First-principles data

- Ru(10$\bar{1}$1) with adsorbed CHNHC: RPBE//rev-vdW-DF2 (remark: the same calculation in rev-vdW-DF2 missed its lab check) E$_{form}$ (ref. CH$_4$(g), NH$_3$(g), H$_2$(g)) 3.23 eV